Calculated properties

ordered Sn0.3Ge0.7 [R3m], ε_biax = +2.25% in the (0001) plane, all other strains zero
functional: PBEsol
density of states N(E) averaged over approximately EF ± 0.2 eV: 0.114 states/eV per atom
elastic strain energy: 10.85 meV/atom
avg. in-plane stress (+ = tension): 2.583 GPa

As2 Hf3 P1 Ru3 [P-6], under biaxial strain of -3% in the (11-20) plane
functional: PBEsol
density of states N(E) averaged over approximately EF ± 0.2 eV: 0.568 states/eV per atom
avg. in-plane stress (+ = tension): -12.13 GPa